First-principles data

CrSi$_2$N$_4$ (Fd$\bar{3}$m) was studied in r2SCAN, where its magnetization M equals 0.00 μ_B/atom.
Within r2SCAN+rVV10, IrTeF7 (C2/m) is found to have a magnetization M of 0.00 μ_B/atom.
Within r2SCAN, SrCu$_3$SbO$_5$ (Pmmm) is found to have a magnetization M of 0.00 μ_B/atom.
CrSi3 (P2/c) was studied in r2SCAN, where its magnetization M equals 0.00 μ_B/atom.
Co$_2$MnSiO$_6$ (Pna2$_1$) was studied in r2SCAN+U, where its magnetization M equals 0.00 μ_B/atom.
Within r2SCAN+rVV10, InAlHfO5 (P-1) is found to have a magnetization M of 0.00 μ_B/atom.
NbFe$_2$Rh$_3$ (P4/nmm) was studied in r2SCAN, where its magnetization M equals 0.00 μ_B/atom.
Fe$_2$SBr$_2$ (Cmcm) was studied in r2SCAN+U+rVV10, where its magnetization M equals 0.00 μ_B/atom.
Within r2SCAN+rVV10, TaFeAs$_2$ (Pnma) is found to have a magnetization M of 0.56 μ_B/atom.
Within r2SCAN, U$_3$N$_5$ (Fdd2) is found to have a magnetization M of 0.38 μ_B/atom.
Tl2TeO6 (P321) was studied in r2SCAN+rVV10, where its magnetization M equals 0.00 μ_B/atom.
Within r2SCAN+rVV10, MgNiGe3As4 (P63/mmc) is found to have a magnetization M of 0.00 μ_B/atom.
Within r2SCAN, Ca$_4$HfAs$_4$ (R3) is found to have a magnetization M of 0.00 μ_B/atom.
Ti$_4$GeSi$_7$ (P$\bar{1}$) was studied in r2SCAN, where its magnetization M equals 0.00 μ_B/atom.
Within r2SCAN, filled skutterudite BaFe$_4$Sb$_{12}$ is found to have a magnetization M of 0.00 μ_B/atom.
Y$_3$RuSb$_4$ (Pmc2$_1$) was studied in r2SCAN+rVV10, where its magnetization M equals 0.00 μ_B/atom.
CoFe3V2O10 (P21/c) was studied in r2SCAN+U, where its magnetization M equals 0.00 μ_B/atom.
Within r2SCAN+U, Fe21Ga7O40 (P-1) is found to have a magnetization M of 0.60 μ_B/atom.
ice XI (H$_2$O) was studied in HSE06+D3, where its magnetization M equals 0.00 μ_B/atom.
Within r2SCAN+U, K$_3$Li$_2$Ti$_2$F$_{11}$ (C2/m) is found to have a magnetization M of 0.00 μ_B/atom.
MnIrSi (Pnma) was studied in r2SCAN, where its magnetization M equals 0.00 μ_B/atom.
Within r2SCAN+U, VMoO$_3$ (R$\bar{3}$) is found to have a magnetization M of 0.00 μ_B/atom.
Within r2SCAN, Ba$_2$Ge (P$\bar{6}$2m) is found to have a magnetization M of 0.00 μ_B/atom.
Within r2SCAN, BaAg$_2$O$_2$ (I4$_1$/amd) is found to have a magnetization M of 0.00 μ_B/atom.